Crystal & Theory & Remark & ΔE$_f$, neutral charge state, Sn-rich, Cl supplied by Cl$_2$ gas [eV] & ΔE$_f$, neutral charge state, Se-rich, Cl supplied by Cl$_2$ gas [eV] \\
\hline
Cl-for-Se substitution in a freestanding 1T-phase SnSe$_2$ monolayer & r²SCAN+rVV10 & depends on the cell's size; a lower bound, as the guest's own compounds aren't counted; not checked against measurements & -1.44 & -0.88 \\